Calculated properties

rutile niobium dioxide
functional: GGA-PBE
remark: doubtful: it includes the strain energy of another functional's geometry
formation energy from the elements: -2.54 eV/atom
lab value: formation enthalpy -797 kJ/mol (rutile type)

Ga2InAs2Sb (space group No. 44)
functional: GGA-PBEsol
formation energy from the elements: -0.18 eV/atom

sodium hafnium oxide (Na2Hf2O5) (space group No. 123)
functional: GGA-PBE
formation energy from the elements: -2.72 eV/atom

strontium tin titanium oxide (Sr2SnTiO6) (space group No. 123)
functional: GGA-PBEsol
formation energy from the elements: -2.79 eV/atom

CoNi2Cu2 (space group R3m)
functional: AM05
remark: doubtful: it includes the strain energy of another functional's geometry
formation energy from the elements: 0.04 eV/atom

barium lead zirconium oxide (BaPbZr2O6) (space group No. 25)
functional: GGA-PBEsol
remark: doubtful: it includes the strain energy of another functional's geometry
formation energy from the elements: -2.95 eV/atom

Al4AsPSe3 (space group No. 187)
functional: MACE-MPA-0 (machine-learned potential)
formation energy from the elements: -0.23 eV/atom

PtAgCu2 (space group C2/m)
functional: GGA-PBEsol
formation energy from the elements: 0.01 eV/atom

ordered Hf0.25Zr0.75N (space group No. 221)
functional: GGA-PBE
remark: doubtful: it includes the strain energy of another functional's geometry
formation energy from the elements: -1.74 eV/atom

211 MAX phase Nb2CAl
functional: r2SCAN meta-GGA
formation energy from the elements: -0.63 eV/atom

lead metagermanate (PbGeO3) (space group No. 63)
functional: PBE+D3(BJ)
formation energy from the elements: -1.38 eV/atom

NiCu7In4 intermetallic (space group No. 164)
functional: WC
remark: doubtful: it includes the strain energy of another functional's geometry
formation energy from the elements: 0.03 eV/atom